{"formula": "MgGaScSe2STe", "sg": "P1", "xc": "PBEsol", "E_f [eV/atom]": -0.95}
{"formula": "PbPdS", "sg": "Pca2₁, #29", "xc": "BEEF-vdW", "E_f [eV/atom]": -0.32}
{"formula": "TiTa2NbS8", "sg": "P2/m", "xc": "r2SCAN+D3(BJ)-ATM", "E_f [eV/atom]": -1.35}
{"formula": "Hg₂C", "sg": "Fm-3m, #225", "xc": "RPA@r2SCAN", "E_f [eV/atom]": 1.52}
{"formula": "Al₄NiPt₂", "sg": "R-3m, #166", "xc": "HSE06", "E_f [eV/atom]": -1.01}
{"formula": "CoW₈", "sg": "I4/mmm, #139", "xc": "PET-OMat-S (machine-learned potential)", "E_f [eV/atom]": 0.13}
{"formula": "Tl₂SrAs₂", "sg": "R-3m, #166", "xc": "HSE06", "remark": "doubtful: it includes the strain energy of another functional's geometry", "E_f [eV/atom]": -0.49}
{"formula": "WYMg₂O₆", "sg": "R3, #146", "xc": "PBEsol", "E_f [eV/atom]": -2.73}
{"formula": "GaInSb₂", "sg": "P3m1, #156", "xc": "PET-OMat-S (machine-learned potential)", "E_f [eV/atom]": -0.10}
{"formula": "MoTa₄Se₁₀", "sg": "R3m, #160", "xc": "PET-OMAD-S (machine-learned potential)", "remark": "doubtful: it includes the strain energy of another functional's geometry", "E_f [eV/atom]": -0.80}
{"formula": "SnMoS4", "sg": "Pmma", "xc": "PBEsol", "remark": "doubtful: the cell's symmetry or starting geometry may have kept it from a lower structure", "E_f [eV/atom]": -0.39}
{"formula": "Hf₃Co₂Si₄", "sg": "C2/m, #12", "xc": "r2SCAN", "E_f [eV/atom]": -0.74}